DFT results

Crystal & Case & Method & ω$_{max}$ of the guest (harmonic, fixed sheet) [cm⁻¹] & 2nd highest harmonic wavenumber of the guest with the sheet frozen [cm⁻¹] \\
\hline
individual P atom on a defect-free, free-standing trigonal prismatic (1H) WS$_{2}$ monolayer & where the atom lands & r2SCAN+rVV10 & 373 & 105 \\